compound	case	method	remark	base-10 logarithm of the ratio of the uptake rate on hydroxylated SiGe to that on SiO₂ at 150 °C	base-10 logarithm of the ratio of the uptake rate on hydroxylated SiGe to that on SiO₂ at 250 °C	base-10 logarithm of the ratio of the uptake rate on hydroxylated SiGe to that on SiO₂ at 350 °C
Si0.5Ge0.5(100), with OH on each dimer's Si and H on its Ge, on alternate sides of the row versus amorphous SiO2 with 4.1 OH per nm²	initial uptake of HfCl4 with no inhibitor, precursor pressure of 10 Pa	transition-state theory on optB88-vdW//r2SCAN+rVV10 (no better than guessing on published processes)	r2SCAN+rVV10 missed its lab check on sticking probabilities; first steps on ideal surfaces, not a film's selectivity; one patch of a glass that a learned potential made; the slab has a lower form; this approach missed its lab check on selectivity	0.0	0.0	-0.2